{"compound": "slab model of the orthorhombic Pca21 Hf₀.₅Zr₀.₅O₂ (100) surface (free-standing, 3 cation layers)", "system": "polar axis: c, ordering: alternate Hf and Zr planes, adsorbates: none", "method": "r2SCAN on r2SCAN+rVV10 geometries", "remark": "not checked against measurements", "bulk energy difference ΔE, parent phase minus monoclinic (P21/c) phase [meV per cation]": 54.6}
{"compound": "vacuum-separated ZrO₂ (100) slab containing 6 cation planes and constructed from the nonpolar orthorhombic structure (space group Pbcn)", "system": "1 oxygen per 29 Å² of each face exchanged for 2 fluorine apiece, indices for lattice parameters 5.0, 5.6 and 5.2 Å", "method": "one-shot HSE06 on r2SCAN+rVV10 orbitals and geometries", "remark": "not checked against measurements", "bulk energy difference ΔE, parent phase minus monoclinic (P21/c) phase [meV per cation]": 108.6}